Computed values

Calculations on OF₂ in I4₁/amd (pressurized to 2 GPa) with HSE06+D3 (remark: without LO-TO splitting) yield a maximum zone-center phonon frequency (no LO-TO splitting) of 1072 cm⁻¹.
Calculations on BaNi₂P₂ in I4/mmm (pressurized to 1.5 GPa) with r2SCAN (remark: without LO-TO splitting) yield a maximum zone-center phonon frequency (no LO-TO splitting) of 341 cm⁻¹.
With PBEsol, we obtain for SrAgF₄ in I4/mcm (at the lattice parameters of CaAgF₄) (remark: without LO-TO splitting) a maximum zone-center phonon frequency (no LO-TO splitting) of 474 cm⁻¹.
With r2SCAN, we obtain for Sc₃Pt₂Al in Immm ((001) plane strained biaxially by -3%, remaining dimensions unchanged) (remark: without LO-TO splitting) a maximum zone-center phonon frequency (no LO-TO splitting) of 407 cm⁻¹.
Calculations on CaSnP2 in I-42d with LDA (remark: without LO-TO splitting) yield a maximum zone-center phonon frequency (no LO-TO splitting) of 358 cm⁻¹.
With HSE06, we obtain for BaMn2NAs in I4mm (remark: doubtful: it relaxed to a cell whose proportions differ from the given one's by over 8%; without LO-TO splitting) a maximum zone-center phonon frequency (no LO-TO splitting) of 419 cm⁻¹.
Calculations on In3PAsBi in Imm2 with PBEsol (remark: without LO-TO splitting) yield a maximum zone-center phonon frequency (no LO-TO splitting) of 277 cm⁻¹.
Calculations on B₃AlN₃As in Cm with HISS (remark: without LO-TO splitting) yield a maximum zone-center phonon frequency (no LO-TO splitting) of 1039 cm⁻¹.
Calculations on AcAg₂BSe₃S in P1 with PET-OMat-S (machine-learned potential) (remark: without LO-TO splitting) yield a maximum zone-center phonon frequency (no LO-TO splitting) of 633 cm⁻¹.
Calculations on Mg₂Cd₅STe₆ in R3m ((0001) plane strained biaxially by +2.4%, remaining dimensions unchanged) with PBEsol (remark: without LO-TO splitting) yield a maximum zone-center phonon frequency (no LO-TO splitting) of 341 cm⁻¹.
Calculations on BaAgP in P6̄m2 with PBEsol (remark: without LO-TO splitting) yield a maximum zone-center phonon frequency (no LO-TO splitting) of 233 cm⁻¹.
Calculations on GaBP₂ in P4̄m2 with optPBE-vdW (remark: without LO-TO splitting) yield a maximum zone-center phonon frequency (no LO-TO splitting) of 655 cm⁻¹.
Calculations on VRu2Si in P4/mmm with r2SCAN (remark: without LO-TO splitting) yield a maximum zone-center phonon frequency (no LO-TO splitting) of 402 cm⁻¹.
Calculations on CsHO in Cmc21 (-1.5% biaxial strain in the (001) plane) with MACE-MPA-0 (machine-learned potential) (remark: without LO-TO splitting) yield a maximum zone-center phonon frequency (no LO-TO splitting) of 3547 cm⁻¹.
Calculations on WO₃ in P4̄2₁m (+0.75% isotropic strain within the (001) plane) with r2SCAN (remark: without LO-TO splitting) yield a maximum zone-center phonon frequency (no LO-TO splitting) of 1050 cm⁻¹.
With MACE-MPA-0 (machine-learned potential), we obtain for RhZn2Al6 in P-62m (remark: without LO-TO splitting) a maximum zone-center phonon frequency (no LO-TO splitting) of 297 cm⁻¹.